[LAK on r²SCAN geometries] non-crystalline InGaZnO4 formed by cooling at 270 kelvin per picosecond, O atom (bonded to 2 In and 1 Zn at 1.96 to 2.13 Å), undefected host, quenched structure no. 6 (remark: such values missed their lab check; a learned potential made the glass): ¹⁷O quadrupole coupling constant (C_Q) = 5.21 MHz